Computed values

Calculations on an O atom (bonded to 2 In and 1 Ga; 3.80 Å from the defect) at an O vacancy (charge 0; the missing O was bonded to 3 In; nearest metals In at 1.7 Å, In at 1.8 Å, In at 2.1 Å, Zn at 3.1 Å and In at 3.2 Å) in amorphous InGaZnO4 with r²SCAN (remark: not checked against measurements; a learned potential made the glass; with the core hole its sign may differ) yield an initial-state chemical shift of the O 1s binding energy from its mean in the defect-free film of 0.04 eV and an O 1s BE shift (initial state only, same atom, defective minus pristine) of -0.15 eV.